{"formula": "monoclinic ZrO2", "sg": "P21/c", "case": "Sb_Zr defect, charge +1, atom: O with 1 Sb at 2.03 Å and 3 Zr at 2.26 to 2.45 Å, 2.0 Å from the defect", "xc": "PBEsol ΔSCF on r²SCAN geometries", "remark": "such values missed their lab check", "O 1s BE shift referenced to the same crystallographic site in the pristine host [eV]": 0.57, "ΔE_B(O 1s) relative to the perfect-crystal O site average [eV]": 0.79}
{"formula": "reaction Ru(cymene)(chd)* → Ru(cyclo[CH2CHCHCHCHCH])(cymene)* + H* on Ru(0001) precovered with 5.0 H per nm²", "case": "1.59 nm² cell, chd: 1,3-cyclohexadiene, cymene: p-cymene", "xc": "rev-vdW-DF2", "remark": "this method missed its lab check on clean surfaces' barriers; the search may have missed a lower arrangement of the layer", "reaction barrier measured from the adsorbed reactant [eV]": 0.81, "ΔΔE_TS (covered − clean, each vs. gas phase) [eV]": 0.14}